Calculated properties

ωB97M-V with measured sublimation enthalpies and rev-vdW-DF2's formation energy of the solid run on the reaction Ru(EtCp)2(g) + AlH3(N(CH3)3)(g) → RuAl(s) + 23/18 EtCpH(g) + 1/18 N(CH3)3(g) + 17/18 CH3NCH2(g) + 3 C2H4(g), EtCpH: 1-ethylcyclopentadiene (remark: this method missed its lab check) finished: reaction enthalpy at 298 K = 1.28 eV
r2SCAN run on zircon-type ZrSiO₄, Pt_Zr (remark: this charge state isn't settled) finished: distance from the Pt atom to its nearest neighbour, O (charge -2) = 2.10 Å, displacement of the Pt atom from the lattice site (charge -2) = 0.01 Å, distance from the Pt atom to its nearest neighbour, O (charge -3) = 2.13 Å, displacement of the Pt atom from the lattice site (charge -3) = 0.57 Å, distance from the Pt atom to its nearest neighbour, O (charge -4) = 2.07 Å, displacement of the Pt atom from the lattice site (charge -4) = 0.76 Å
a mean-field microkinetic model on rev-vdW-DF2 (worse than guessing on published processes) run on thermal ALD of Ni2Si on Ni-terminated δ-Ni2Si(100) (axes b < a < c) from Ni(Me-amd)2, then SiH2I2, doses: 10 Pa for 2 s then 100 Pa for 10 s, with 5 s purges, Me-amd: N,N'-dimethylacetamidinate (remark: this model missed its lab check; growth from the precursor alone may be false; the precursor already loosens a ligand as it lands; the model has no sink for the precursor's carbon, so any that stays limits growth; some by-products' volatility is assumed; whether it grows is reversed if a metal atom can join or leave the film with one halogen; saturation is unsure, as dense layers rebuild the surface; by-products leave only because the model's crowding weakens their binding; unlimited, CVD-like growth from an endless supply of gas, off the film's composition, with solid Si3N4 favoured; not yet steady) finished: net Ni growth per cycle (100 °C) = 900 atoms/nm², net Si growth per cycle (100 °C) = 1800 atoms/nm²
PBEsol ΔSCF on r²SCAN+rVV10 geometries run on bare (111)-oriented aluminum surface, Cl atom (in Cl5Si2; bonded to Si; one of 4 alike) of reacted Si2Cl6 (split into Cl5Si2 (on Al) and Cl (on Al)), at a coverage of 0.91/nm² (remark: its lab check passed, but had no case like this; other products may be lower; a charge-transfer final state, so the main line may lie higher) finished: core-level Cl 2p3/2 binding energy (from the Fermi level, calibrated to one measured line) = 199.87 eV
harmonic transition-state theory on RPBE//rev-vdW-DF2 run on the reaction Ru(CH2CHCHCH2)(PhEt)* → Ru(CH2CHCCH2)(PhEt)* + H* on Ru(10-15) precovered with 1.2 PhEt per nm², 1.69 nm² cell, PhEt: ethylbenzene (remark: an adsorbate's ring lies on the surface, and has nearly left its metal; may be too fast, as any rise to the separated fragments isn't counted) finished: log10 of the forward rate constant in s⁻¹ (200 °C) = 7.9, log10 of the forward rate constant in s⁻¹ (300 °C) = 8.9, log10 of the forward rate constant in s⁻¹ (400 °C) = 9.6
rev-vdW-DF2 run on siloxane-terminated α-quartz SiO₂(0001), band of the Si-O stretch of O bonded to Hf and Si (one mode per cell) at the reacting site after the step HfCl4 → HfCl3* + Cl*, 1.4 nm² supercell (remark: such values missed their lab check in r2SCAN+rVV10; the product may have lower forms) finished: harmonic wavenumber = 983 cm-1
r²SCAN+rVV10 run on fluorinated bixbyite Y2O3(111), with 3.1 bridging F per nm², after adsorbing 1.0 HF per nm², 1.94 nm² cell (remark: from a provisional projection) finished: mean H-O ICOHP (added H bonded to 1 O) = -9.37 eV, mean H-O bond order ICOBI (added H bonded to 1 O) = 0.82
r2SCAN run on hexagonal magnesium(011̄2) slab (space group P6₃/mmc), stepped cleavage, slab 16.9 Å thick, in-plane lattice vectors of 3.17 and 15.06 Å, top magnesium atom finished: shortest Mg-Mg distance = 3.085 Å
r²SCAN+rVV10 run on hydroxylated α-Al2O3(0001), with 15.3 bridging OH per nm², band of the Si-N stretch of N bonded to two C and Si (one mode per cell) at the reacting site before the step O-H* + O-SiMe2(NMe2)* → (O)2SiMe2* + HNMe2 (earlier: SiMe2(NMe2)2 binds at O-H and loses NMe2 as HNMe2), 1.4 nm² cell (remark: not checked against measurements; less sure, as it couples to atoms that were held) finished: infrared intensity (per cell, field normal to the surface) = 5.9 km/mol
r2SCAN run on an O vacancy near the interface of amorphous Al2O3 on ZnO(11-20), 5.5 Å into the ZnO from interface 1, total charge 0, reaction: the O vacancy + H2 → 2 H on its cations (remark: one path at one site in one model; not checked against measurements) finished: forward barrier = 0.45 eV, reverse barrier = 1.51 eV, reaction energy (final less initial state) = -1.07 eV
ωB97M-V//r²SCAN+rVV10 run on Ge(001)-(2×1):Cl, reaction SiH2Cl2(g) + Cl* → H* + SiHCl3(g) (exchange with a surface group; the two bonds swap partners) at a surface Ge atom, surface cell area 2.56 nm² (remark: not checked against measurements) finished: adsorption energy before reaction (negative if bound) = -0.29 eV, reaction energy (from the separated reactants to the separated products) = -0.35 eV, reaction energy (from the separated reactants to the adsorbed products, before desorption) = -0.62 eV, desorption energy of the gaseous product = 0.26 eV
r2SCAN run on amorphous 3:2:1 indium-gallium-zinc oxide, In atom (with a share of the trapped electrons; neighbours O at 2.12, 2.18, 2.26 and 2.45 Å; nearest metal Ga at 3.10 Å; 1.76 Å from the defect) at an O vacancy (charge 0; the missing O was bonded to 2 In and 1 Ga; nearest metals In at 1.5 Å, In at 1.8 Å, Ga at 2.2 Å, In at 3.6 Å and Ga at 3.7 Å) (remark: such values missed their lab check, which had only other elements; a learned potential made the glass; the structure isn't a minimum in HSE06) finished: quadrupole coupling C_Q of ¹¹⁵In = 224 MHz, field-gradient asymmetry η = 0.33
HISS + one-dimensional multiphonon theory with HSE06 coupling run on antiferrodistortive strontium titanate, Hg_Ti, total magnetic moment 0 μB for q = 0 and 1 μB for q = -1, metastable configuration at q = 0 (remark: one charge is never the lowest (negative U); depends on the cell's size; may include a distortion of the host itself; other routes probably dominate; such values missed their lab check badly, and real capture can be far faster) finished: direct multiphonon capture cross-section at 300 K (hole capture at charge -1) = 7.5e-15 cm²
r²SCAN+rVV10//rev-vdW-DF2 run on reaction Pt(CH3)3(Cp)* → Pt(CH3)2(Cp)* + CH3* on Si-terminated PtSi(011) (axes b < a < c) precovered with 3.8 CH3 per nm², 1.58 nm² surface supercell (remark: the same calculation in rev-vdW-DF2 missed its lab check on clean surfaces' barriers; the saddle is mainly another motion than the bond's breaking; it binds differently on the clean surface) finished: energy of the transition state less that on the clean surface, both relative to the gas = -0.32 eV
HSE06 on r²SCAN geometries run on Fd-3m Si_(1−x)Mn_x with x = 1.56% (7.7×10²⁰ substitutional Mn atoms per cm³), non-SOC calculation, ordered array of charge-neutral dopants, undoped r2SCAN cell parameters, dopant point group -43m (remark: not checked against measurements; the valence band edge is ill-defined) finished: theoretical mean energy of the lowest majority-spin impurity band in the gap (above the valence band edge) = 0.11 eV, theoretical bottom of the lowest majority-spin impurity band in the gap (above the valence band edge) = 0.11 eV, theoretical top of the lowest majority-spin impurity band in the gap (above the valence band edge) = 0.88 eV, filling of the lowest majority-spin impurity band in the gap = 100 %, share on Mn of the lowest majority-spin impurity band in the gap = 25 %, share on Mn's neighbors of the lowest majority-spin impurity band in the gap = 32 %
r²SCAN-D4/SMD//B3LYP-D4 run on the aqueous cleavage of the Si-O bond of Si(CH3)2F-OSiH3 (a cluster model of a low-k organosilicate) by water, 3 further explicit waters, in pure water, an alternative to the lowest path found, associative path (remark: this method missed its lab check) finished: Gibbs energy barrier at 25 °C (largest rise from the reactants or any minimum reached first) = 94.6 kJ/mol